LDA run on Y3Zn (P4/mmm), neutral Y vacancy (4-fold site), 32-atom cell, Y-rich (remark: doubtful: it includes the strain energy of another functional's geometry) finished: formation energy E_f = 2.32 eV
PET-OMat-S (machine-learned potential) run on trigonal In5AlP2As4 (P3m1, No. 156), neutral V(As) (site 4 of 4), 48-site supercell, all Δμ = 0 relative to the elemental phases finished: formation energy E_f = 2.27 eV